Computed values

* IrTeF (space group P3m1, no. 156): r²SCAN (remark: doubtful: it includes the strain energy of another functional's geometry) enthalpy of formation -0.76 eV per atom
* La₂Ir₂Zn (space group Immm, no. 71): r²SCAN unit-cell edge length a 4.303 Å, unit-cell parameter b 5.950 Å, cell length c 8.606 Å, crystallographic density D_x 10.97 g cm⁻³, mean nearest-neighbour distance 2.780 Å, average distance from La to its 15 nearest neighbors 3.373 Å
* LiLuPdGe (space group F-43m, no. 216): SevenNet-0 (machine-learned potential) enthalpy of formation -0.74 eV per atom
* Co₂PtPdCu₂ (space group P-4m2, no. 115): BEEF-vdW net spin moment 0.73 Bohr magnetons per atom
* SrIrRhB₂ (space group P2/c, no. 13), 2 + 2 superlattice: r²SCAN enthalpy of formation -0.69 eV per atom
* Cs5KSb2 (space group P-6m2): LDA (remark: doubtful: it includes the strain energy of another functional's geometry) enthalpy of formation -0.53 eV per atom
* GeSnC (space group I4₁md, no. 109): LDA (remark: doubtful: it includes the strain energy of another functional's geometry) enthalpy of formation 0.86 eV per atom
* Hf₂Ru (space group P4/mmm, no. 123): PBEsol+DMFT maximum PM-phase persistent d-shell moment 0.000 μB, largest instantaneous d-shell magnetic moment 1.459 μB, quasiparticle mass renormalization 1.024
* Ti₂ON (space group P4/mmm, no. 123): LAK theoretical electronic band gap 0.00 eV
* Al₂Ga₂N₂PAs (space group Amm2, no. 38), 1 + 1 superlattice: r2SCAN+rVV10 DOS near E_F (about ±0.4 eV) 0.070 states/eV per atom
* MnSeS (space group P-3m1, no. 164), 4 + 4 superlattice: r2SCAN+rVV10 crystallographic density D_x 4.688 g cm⁻³, mean nearest-neighbour distance 2.403 Å, unit-cell edge length a 3.455 Å, cell length c 22.74 Å, average distance from S to its 3 nearest neighbors 2.357 Å, average distance from Se to its 3 nearest neighbors 2.469 Å
* Na₂NiCuAs₂ (space group P-6m2, no. 187): HSE06 bulk modulus B_0 47 GPa
* ordered Ir₂Si₀.₅Ge₀.₅ (space group P2₁/c, no. 14), 2 + 2 superlattice: PET-OMat-S (machine-learned potential) enthalpy of formation -0.28 eV per atom
* NdReGe (space group P4/nmm): PBEsol (remark: doubtful) DOS near E_F (about ±0.4 eV) 2.588 states/eV per atom
* TiTaRe2Mo2 (space group Imm2), 1 + 1 superlattice: PBEsol DOS near E_F (about ±0.4 eV) 1.054 states/eV per atom
* BaSrMg₂P₂H₂ (space group P3m1, no. 156), 2 + 2 superlattice: HSE06 orientationally averaged effective hole mass (harmonic average) 0.654 mₑ
* Pb₃SnSe₂S₂ (space group Pmm2, no. 25), 2 + 2 superlattice: WC mean atomic volume 27.1 Å^3/atom
* VCoIrSi₃ (space group R3m, no. 160), 1 + 1 superlattice: r²SCAN DOS near E_F (about ±0.4 eV) 0.555 states/eV per atom
* TaTiNbMo₃ (space group P2/m, no. 10), 1 + 1 superlattice: r²SCAN crystallographic density D_x 10.24 g cm⁻³, mean nearest-neighbour distance 2.730 Å, unit-cell edge length a 6.465 Å, unit-cell parameter b 3.197 Å, cell length c 10.04 Å, β (conventional cell) 107.6 °
* YSi₃ (space group Cmcm, no. 63): r2SCAN+SOC enthalpy of formation -0.35 eV per atom
* Cr₄BC (space group P4/mbm, no. 127), 2 + 2 superlattice: r²SCAN crystallographic density D_x 7.082 g cm⁻³, mean nearest-neighbour distance 2.103 Å, unit-cell edge length a 5.034 Å, cell length c 8.543 Å, average distance from B to its 10 nearest neighbors 2.141 Å, average distance from C to its 10 nearest neighbors 2.165 Å
* La₂Y₂PTeSe₂ (space group Pm, no. 6), 1 + 1 superlattice: PBEsol DOS near E_F (about ±0.4 eV) 0.425 states/eV per atom
* Sc₄Zn₂SeS (space group Amm2, no. 38), 1 + 1 superlattice: r²SCAN DOS near E_F (about ±0.4 eV) 0.597 states/eV per atom
* AgCu₂I₂Br₂ (space group Cmm2, no. 35), 1 + 1 superlattice: GFN1-xTB (tight binding) mean atomic volume 31.4 Å^3/atom
* ZrTiMo2Mg2C2 (space group P3m1), 1 + 1 superlattice: PBEsol enthalpy of formation -0.28 eV per atom
* VCrB₂ (space group Amm2, no. 38), 3 + 3 superlattice: BEEF-vdW theoretical electronic band gap 0.00 eV
* Fe4Co2SiGe (space group P-4m2), 1 + 1 superlattice: OFR2 DOS near E_F (about ±0.4 eV) 0.525 states/eV per atom, spin polarization near the Fermi level 16.36 %, largest single-site spin moment (m_max) 2.703 μB
* BaSiGe (space group P2/m, no. 10), 1 + 1 superlattice: WC reflectance at 589 nm 45.72 %, index of refraction at 589 nm 3.610, optical extinction coefficient at a wavelength of 589 nm 2.313, index of refraction at 193 nm 0.701, optical extinction coefficient at a wavelength of 193 nm 2.061
* BaCaAg4 (space group Pmmm), 1 + 1 superlattice: r²SCAN reflectance at 589 nm 64.33 %, index of refraction at 589 nm 1.549, optical extinction coefficient at a wavelength of 589 nm 3.297, index of refraction at 193 nm 1.021, optical extinction coefficient at a wavelength of 193 nm 1.373
* SrLaCo (space group Cmcm, no. 63): PBEsol DOS near E_F (about ±0.4 eV) 1.307 states/eV per atom
* Ba2FeRuO6 (space group Fm-3m): PET-OMat-S (machine-learned potential) mean atomic volume 13.3 Å^3/atom
* NaSrZnBi (space group F-43m, no. 216): HSE06 orientationally averaged effective hole mass (harmonic average) 0.202 mₑ